Simulation summary

r2SCAN+D3(BJ) predicts that C12H10AgN12 in No. 2 has a density of 1.840 g/cm³, a mean distance to the nearest neighbour of 1.175 Å, a lattice constant a of 6.389 Å, a lattice constant b of 7.477 Å, a lattice constant c of 9.193 Å and a mean distance from the Ag site to its 4 nearest neighbours of 2.178 Å.

HSE06 gives BiPd6Te2 in No. 107 a density of states within about 0.2 eV of the Fermi level of 0.339 states/eV per atom.